Computed values

ωB97X-D3(BJ) run on gaseous Si(SiH3)F3⁻, doublet, anion of: trifluoro(silyl)silane (remark: the ion is at best metastable) finished: lowest Hirshfeld spin population on a single F atom = 0.02, max. Hirshfeld spin on any one F atom = 0.07